Computed values

| crystal | space group | system | theory | remark | result |
|---|---|---|---|---|---|
| Hf<sub>2</sub>NbTi<sub>2</sub>C<sub>5</sub> | R3m, No. 160 | -1.5% biaxial strain in the (0001) plane | r2SCAN | - | density of electronic states g(E) within roughly 0.2 eV on either side of the Fermi level 0.213 states/eV per atom; strain energy per atom 9.862 meV/atom; average in-plane stress (σ<sub>xx</sub> + σ<sub>yy</sub>)/2 (tensile > 0) -9.385 GPa |
| Sr<sub>2</sub>RuNbO<sub>6</sub> | P4/mmm, No. 123 | +2% uniaxial strain along [001] | PBE | - | density of electronic states g(E) within roughly 0.2 eV on either side of the Fermi level 0.290 states/eV per atom; spin polarization ratio near the Fermi energy -19.82 %; largest atomic spin magnetic moment 0.535 μ_B |
| Fe<sub>3</sub>Co<sub>2</sub>Mn | P-3m1, No. 164 | +1.5% biaxial strain in the (0001) plane, other dimensions held | PBEsol | - | density of electronic states g(E) within roughly 0.2 eV on either side of the Fermi level 0.965 states/eV per atom; spin polarization ratio near the Fermi energy 32.10 %; largest atomic spin magnetic moment 2.579 μ_B; strain energy per atom 7.311 meV/atom; average in-plane stress (σ<sub>xx</sub> + σ<sub>yy</sub>)/2 (tensile > 0) 6.981 GPa |
| TiNbRuCo | P4mm | - | r2SCAN | - | density of electronic states g(E) within roughly 0.2 eV on either side of the Fermi level 0.497 states/eV per atom; avg. Fermi velocity v<sub>F</sub> 3.578 10⁵ m/s; spin polarization ratio near the Fermi energy 31.28 %; largest atomic spin magnetic moment 1.621 μ_B |
| Li<sub>6</sub>NBi | P-6m2, No. 187 | - | RPBE | - | density of electronic states g(E) within roughly 0.2 eV on either side of the Fermi level 0.034 states/eV per atom |
| Cr<sub>3</sub>B<sub>4</sub> | Immm, No. 71 | - | PBE | - | density of electronic states g(E) within roughly 0.2 eV on either side of the Fermi level 0.669 states/eV per atom |
| PtSSe | C2/m, No. 12 | -0.5% uniaxial strain along [001] | optB88-vdW | doubtful | density of electronic states g(E) within roughly 0.2 eV on either side of the Fermi level 0.122 states/eV per atom |
| SnSeTe | - | nanosheet, on the lattice of MoSeTe | RPBE | doubtful | density of electronic states g(E) within roughly 0.2 eV on either side of the Fermi level 0.552 states/eV per atom |
| B2 NdCd | - | - | PBE | - | density of electronic states g(E) within roughly 0.2 eV on either side of the Fermi level 1.839 states/eV per atom; avg. Fermi velocity v<sub>F</sub> 2.190 10⁵ m/s; spin polarization ratio near the Fermi energy 69.61 %; largest atomic spin magnetic moment 3.796 μ_B |
| ScTaSe2Te2 | P3m1 | on the lattice of ScTaS2Te2 | LDA | - | density of electronic states g(E) within roughly 0.2 eV on either side of the Fermi level 0.658 states/eV per atom |
| VRh3 | Pm-3m | - | PBE | - | density of electronic states g(E) within roughly 0.2 eV on either side of the Fermi level 0.597 states/eV per atom; avg. Fermi velocity v<sub>F</sub> 4.822 10⁵ m/s |
| Ti<sub>2</sub>NbN<sub>3</sub> | I4/mmm, No. 139 | - | LDA | - | density of electronic states g(E) within roughly 0.2 eV on either side of the Fermi level 0.413 states/eV per atom |
| TaZrCN | P4/mmm, No. 123 | on the lattice of TaNbCN | PBEsol | - | density of electronic states g(E) within roughly 0.2 eV on either side of the Fermi level 0.298 states/eV per atom; avg. Fermi velocity v<sub>F</sub> 9.376 10⁵ m/s |
| AuTlAsCl | P3m1, No. 156 | at 2 GPa | LDA | - | density of electronic states g(E) within roughly 0.2 eV on either side of the Fermi level 0.543 states/eV per atom |
| W2MoN3 | P-6m2 | -3% uniaxial strain along [1-100] | LAK | - | density of electronic states g(E) within roughly 0.2 eV on either side of the Fermi level 0.518 states/eV per atom |
| L10 TiGa | P4/mmm, No. 123 | - | PBE | - | density of electronic states g(E) within roughly 0.2 eV on either side of the Fermi level 0.730 states/eV per atom; avg. Fermi velocity v<sub>F</sub> 4.148 10⁵ m/s; orientationally averaged unscreened plasma frequency 4.856 eV; free-carrier plasma energy in the ab plane 5.149 eV; Drude plasma energy ħω_p along the c axis 4.210 eV; directionally averaged resistivity–mean free path product 9.643 10⁻¹⁶ Ω m² |
| LaGa<sub>2</sub> | P6/mmm, No. 191 | +1.5% biaxial strain in the (0001) plane, other dimensions held | r2SCAN | - | density of electronic states g(E) within roughly 0.2 eV on either side of the Fermi level 0.459 states/eV per atom; avg. Fermi velocity v<sub>F</sub> 5.198 10⁵ m/s; strain energy per atom 6.472 meV/atom; average in-plane stress (σ<sub>xx</sub> + σ<sub>yy</sub>)/2 (tensile > 0) 2.866 GPa |
| MnFeNi | Imm2 | -2.4% biaxial strain in the (001) plane | PBEsol | doubtful: the average over energy may be far from the value at the Fermi level itself, and can even change the other way | density of electronic states g(E) within roughly 0.2 eV on either side of the Fermi level 1.440 states/eV per atom |
| Pt<sub>3</sub>PdSi<sub>4</sub> | Pm, No. 6 | - | PBE | - | density of electronic states g(E) within roughly 0.2 eV on either side of the Fermi level 0.230 states/eV per atom |
| WVSeTe<sub>3</sub> | P3m1, No. 156 | - | PBE | - | density of electronic states g(E) within roughly 0.2 eV on either side of the Fermi level 0.273 states/eV per atom; spin polarization ratio near the Fermi energy -39.89 %; largest atomic spin magnetic moment 1.140 μ_B |
| Co<sub>2</sub>Pt<sub>3</sub>PdNi<sub>2</sub> | Pmm2, No. 25 | -3% biaxial strain in the (100) plane | optB88-vdW | - | density of electronic states g(E) within roughly 0.2 eV on either side of the Fermi level 1.508 states/eV per atom; spin polarization ratio near the Fermi energy -66.95 %; largest atomic spin magnetic moment 1.842 μ_B |
| RuNbS4 | - | sheet | PW91 | - | density of electronic states g(E) within roughly 0.2 eV on either side of the Fermi level 0.321 states/eV per atom |
| barium ferroniobate (Ba<sub>2</sub>FeNbO<sub>6</sub>) | P4/mmm, No. 123 | +1.5% biaxial strain in the (001) plane | PBE | - | density of electronic states g(E) within roughly 0.2 eV on either side of the Fermi level 0.248 states/eV per atom; spin polarization ratio near the Fermi energy -48.51 %; largest atomic spin magnetic moment 3.607 μ_B; strain energy per atom 4.651 meV/atom; average in-plane stress (σ<sub>xx</sub> + σ<sub>yy</sub>)/2 (tensile > 0) 3.777 GPa |
| ordered Ta<sub>0.5</sub>Nb<sub>0.5</sub>As<sub>0.25</sub>P<sub>0.75</sub> | C2, No. 5 | - | r2SCAN | doubtful | density of electronic states g(E) within roughly 0.2 eV on either side of the Fermi level 0.092 states/eV per atom |